Calculated properties

zinc-blende GaP in F-43m by DFT-r2SCAN -> donor level depth E_C − E_D (hydrogenic model) 37.8 meV, orbit radius of a donor electron in the hydrogenic model 16.4 Å, static permittivity ε_s in the screened Coulomb potential of a point charge 11.4
Ti₈W₂Os in C2/m by DFT-r2SCAN (remark: the magnetic order is undecided) -> maximum local magnetic moment 0.30 μ_B, magnetic polarization J 0.00 T, absolute DOS spin polarization at E_F 0.00 %, min(E_non-FM) − E_FM -3 meV per magnetic atom
NdAgSn in P6₃mc, (0001) surface by r2SCAN+rVV10 -> specific surface energy 1.34 J m⁻²
CsCl-type ScPd, NSP calculation by DFT-r2SCAN -> density 7.03 g/cc, cohesive energy 4.97 eV/atom, total density of states (TDOS) at E_F 0.597 per eV per atom